First-principles data

Compound  Space group  System  Functional  Result
tetragonal KCdAs  No. 129  (100) slab, 9.0 Å thin film  HSE06  E_vac − E_VBM 3.46 eV
orthorhombic PtAu  No. 65  (100) slab, 8.3 Å thin film  r2SCAN+SOC  electron work function 5.01 eV
cubic HgTl  No. 221  -  HSE06  electronic density of states near the Fermi level (within about 0.2 eV) 0.467 states/eV per atom; average Fermi velocity 12.46 10⁵ m/s
trigonal Mg2ZnSb2  No. 156  Ga_{Zn} defect, on 1 of 9 sublattice sites  PET-OMat-S (machine-learned potential)  substitution energy E_sub 0.09 eV
monoclinic AlB2N3  No. 6  neutral V_{N} defect (site 2 of 6), supercell of 48 atoms  r²SCAN  theoretical maximum gap around the Fermi energy 1.741 eV; theoretical electronic gap between occupied and empty levels 0.775 eV
trigonal Pt3NiAl5  No. 156  neutral Ni_{i} defect, 36-atom supercell, elemental reference states  r²SCAN  defect formation enthalpy ΔHf -1.09 eV
rhombohedral BeCd3S2Te2  No. 160  (11-20) slab, 10.5 Å thin film  SevenNet-l3i5 (machine-learned potential)  surface energy 0.19 J/m²
trigonal WTi2C2Si  No. 156  neutral Si_{W} defect (3-fold site), supercell of 48 atoms  PBEsol  electronic density of states near the Fermi level (within about 0.4 eV) 0.371 states/eV per atom
tetragonal Hf3Te2  No. 139  -  vdW-DF3-opt2  electronic density of states near the Fermi level (within about 0.2 eV) 0.564 states/eV per atom
tetragonal LaRhPdGa2  No. 129  (100) slab, 8.7 Å thin film  r²SCAN  average nearest-neighbor distance 2.576 Å; height difference between the highest and lowest nuclei in the film 6.864 Å; shortest interatomic distance 2.422 Å
orthorhombic Cu2CoPbSe4  No. 42  -  PBEsol  magnetic moment 0.25 μB/atom
orthorhombic Sr3Al2Si2  No. 71  (010) slab, 4.8 Å thin film  HSE06  theoretical bandgap 0.00 eV